Computed values

We ran DFT (PBEsol) on Pb replacing Ge (Pb_Ge) (site 1 of 5) in Ti4GaGe7 (space group C2, #5) (on 1 of 28 sublattice sites) and found that its mean density of states in a window of roughly ±0.4 eV centred on E_F is 0.303 states/eV per atom.
When a SrRu2SiP(100) slab (space group I4mm, #107) (8.2 Å slab) is calculated with optB86b-vdW, the calculated energy band gap is 0.00 eV.